DFT results

* Pd8AuIn2 in Immm, (010) facet, slab thickness = 10.6 Å: r²SCAN+SOC density of states N(E) averaged over approximately EF ± 0.2 eV 0.653 states/eV per atom
* Ti4CN3 in P2/c, (110) facet, slab thickness = 7.6 Å: optB88-vdW density of states N(E) averaged over approximately EF ± 0.2 eV 0.288 states/eV per atom
* LaPdAuSn2 in P21/m: hybrid DFT (HSE06) density of states N(E) averaged over approximately EF ± 0.2 eV 0.343 states/eV per atom
* MgCu3Zn2 in P63/mmc, (10-10) facet, slab thickness = 7.2 Å: hybrid DFT (HSE06) density of states N(E) averaged over approximately EF ± 0.2 eV 0.209 states/eV per atom
* MgAg2Cu, thin film exposing the (110) face, ~11 Å thick: BEEF-vdW density of states N(E) averaged over approximately EF ± 0.2 eV 0.324 states/eV per atom
* ordered MgZr0.5Ti0.5 in P4mm, (110) facet, slab thickness = 4.2 Å: r²SCAN+D3(BJ) density of states N(E) averaged over approximately EF ± 0.2 eV 1.132 states/eV per atom
* LaPd4Ge2 in P42/mnm, (001) facet, slab thickness = 9.8 Å: DFT (r2SCAN) density of states N(E) averaged over approximately EF ± 0.2 eV 0.685 states/eV per atom
* MgMnSi in P4/nmm, (100) facet, slab thickness = 5.7 Å: hybrid DFT (HSE06) density of states N(E) averaged over approximately EF ± 0.2 eV 0.299 states/eV per atom, spin polarization P close to the Fermi level 14.36 %
* HfTiNiSi3 in Amm2, (010) facet, slab thickness = 5.6 Å: DFT (r2SCAN) density of states N(E) averaged over approximately EF ± 0.2 eV 0.901 states/eV per atom
* Pt3Cu2 in P4/m, (110) surface, 8.6 Å film: DFT (r2SCAN) density of states N(E) averaged over approximately EF ± 0.2 eV 0.925 states/eV per atom
* ScAl2 in P6/mmm: WC density of states N(E) averaged over approximately EF ± 0.2 eV 0.394 states/eV per atom, mean carrier speed at the Fermi energy 5.373 10⁵ m/s
* Zr2GaN in R3m, (11-20) facet, slab thickness = 6.4 Å: DFT (r2SCAN) density of states N(E) averaged over approximately EF ± 0.2 eV 0.683 states/eV per atom
* LaAg4Al2 in I4/mmm, (100) facet, slab thickness = 7.0 Å: DFT (PBEsol) (remark: doubtful) density of states N(E) averaged over approximately EF ± 0.2 eV 0.512 states/eV per atom
* hcp Sn in P63/mmc: MS0 density of states N(E) averaged over approximately EF ± 0.2 eV 0.489 states/eV per atom, mean carrier speed at the Fermi energy 13.14 10⁵ m/s
* YIrGe in Pnma, (110) surface, 7.2 Å film: DFT (r2SCAN) density of states N(E) averaged over approximately EF ± 0.2 eV 0.535 states/eV per atom
* Ag5Sn in C2/m, (100) facet, slab thickness = 9.5 Å: DFT (r2SCAN) (remark: doubtful) density of states N(E) averaged over approximately EF ± 0.2 eV 0.339 states/eV per atom
* Mg3Au4Zn in P4/mmm, (110) surface, 11.5 Å film: DFT (PBEsol) (remark: doubtful) density of states N(E) averaged over approximately EF ± 0.2 eV 0.362 states/eV per atom
* Ta2Ru in I4/mmm, (001) facet, slab thickness = 4.8 Å: DFT (r2SCAN) density of states N(E) averaged over approximately EF ± 0.2 eV 1.112 states/eV per atom
* Sc6Zr2O in C2/m: hybrid DFT (HSE06) density of states N(E) averaged over approximately EF ± 0.2 eV 1.028 states/eV per atom
* Pd2AuAg2In2 in C2/m, (100) facet, slab thickness = 9.1 Å: hybrid DFT (HSE06) density of states N(E) averaged over approximately EF ± 0.2 eV 0.331 states/eV per atom
* Y2CuAl3 in Cm: hybrid DFT (HSE06) density of states N(E) averaged over approximately EF ± 0.2 eV 0.521 states/eV per atom
* NpPd3 in P63/mmc, (0001) facet, slab thickness = 16.5 Å: DFT (PBEsol) density of states N(E) averaged over approximately EF ± 0.2 eV 2.217 states/eV per atom, spin polarization P close to the Fermi level 89.68 %, largest atomic spin magnetic moment 3.444 Bohr magnetons
* LaRhAgGa2 in P4/nmm, (100) facet, slab thickness = 8.6 Å: hybrid DFT (HSE06) density of states N(E) averaged over approximately EF ± 0.2 eV 0.513 states/eV per atom
* Sc5Si2Te2, (001) film, about 11 Å thick (on the ordered crystal's own axes): hybrid DFT (HSE06) density of states N(E) averaged over approximately EF ± 0.2 eV 0.628 states/eV per atom